Computed values

## Ir diffusion along the (10-12)[1-210] symmetric tilt grain boundary in hcp Ru
RPBE results
remark: the same calculation in r2SCAN missed its lab check
migration barrier of the pair of substitutional Ir and a vacancy on Ru sites (along [1-210]): 2.12 eV
migration barrier of the pair of substitutional Ir and a vacancy on Ru sites (along [10-1-1]): 2.54 eV